We ran LDA on Ca2TiRuO6 (Pmm2) (remark: doubtful) and found that its highest spin magnetic moment among all atomic sites is 0.043 Bohr magnetons.
When brookite (titania) (-2% uniaxial strain along [001]) is calculated with PBE, the hole conductivity effective mass (directional harmonic mean) is 1.561 mₑ, the E_strain is 2.868 meV per atom and the stress along the uniaxial loading direction (positive for tension) is -4.034 GPa. As measured, unstrained TiO2 (anatase, I41/amd) has a hole mass of 0.8 m_e (298 K).
When intermetallic Mo6PtAl (Pm-3) is calculated with PBEsol, the compression modulus is 268 GPa.
We ran PET-MAD-S 1.6 (machine-learned potential) on Al2As3GaIn3Sb3 (Cm) (remark: without LO-TO splitting) and found that its highest Γ-point phonon frequency is 307 cm⁻¹.